Σ3 [1-10] (11-1)/(-1-15) asymmetrical tilt grain boundary in bcc tantalum by GGA-PBEsol (remark: the same calculation in r2SCAN missed its lab check) → grain boundary energy 0.628 J/m²